Computed values

HISS run on O-vacancy defect near the interface of an amorphous ZrO2 film on amorphous SiO2, 1.2 Å into the amorphous ZrO2 from interface 1, total charge 0, reaction: the O vacancy + H2 → 2 H on its cations (remark: one path at one site in one model; the bonds that change differ from those named; the H2 is bound to the site; may include a change elsewhere in the stack; not checked against measurements) finished: energy of the initial state relative to the neutral site alone and H2 in the gas = 0.45 eV, energy of the transition state relative to the neutral site alone and H2 in the gas = 0.61 eV, energy of the final state relative to the neutral site alone and H2 in the gas = -1.18 eV
vdW-DF2 run on HfF4 on Mo(110) precovered with 0.5 ML O in threefold hollow sites, (2×1) cell, coverage 0.89 per nm², intact finished: shortest bond from adsorbate Hf to surface O = 2.31 Å
r2SCAN+rVV10//rev-vdW-DF2 run on the reaction C2H5* → C2H4* + H* on Al-terminated θ-CuAl2(001) precovered with 10.9 N per nm², 1.46 nm² cell (remark: not checked against measurements; the surface itself rearranges; may include a further rebuilding of the surface) finished: reaction energy (each species adsorbed separately) = 1.18 eV
HISS run on InGaZnO4 (indium gallium zinc oxide) [P2/m, #10], N_i center, with its cations ordered, net spin 0 μB at charge +3 and 1 μB at charge +2 (remark: an unsure charge correction; such barriers missed their lab check, and real ones can be far lower) finished: classical capture barrier from the configuration-coordinate curves (electron capture at charge +3) = 0.17 eV, Marcus capture barrier (electron capture at charge +3) = 0.19 eV, classical capture barrier from the configuration-coordinate curves (hole capture at charge +2) = 0.01 eV, Marcus capture barrier (hole capture at charge +2) = 0.01 eV